Nb<sub>3</sub>V<sub>2</sub>W<sub>4</sub> (P-3m1, No. 164) by r²SCAN => resistivity times mean free path along worst axis 8.61 ×10⁻¹⁶ Ω m²
Na<sub>4</sub>Y<sub>3</sub>BiO<sub>8</sub> (R-3m, No. 166) by r²SCAN => formation energy -2.63 eV/atom
BaAuGaGe<sub>2</sub> (I-4m2, No. 119) by r²SCAN => permittivity at 633 nm (ε1) 1.4, permittivity at 633 nm (ε2) 24
EuAu<sub>2</sub> (Imma, No. 74) by r²SCAN => states at the Fermi level 0.42 per eV per atom